Simulation summary

crystal & symmetry & case & theory & quadrupole coupling constant CQ(²⁷Al) [MHz] & ∫(ρ↑ − ρ↓) dV over the atom's Voronoi cell [electrons] \\
\hline
wurtzite AlN & P63mc & Mg on Al's site next to Mg on Al's site, charge 0, spin 1, about Cs symmetry, nucleus: Al with 4 N at 1.87 to 1.91 Å, 2.93 Å from the atom with the most spin & DD-PBE0 on HSE06 geometries & 5.03 & -0.005 \\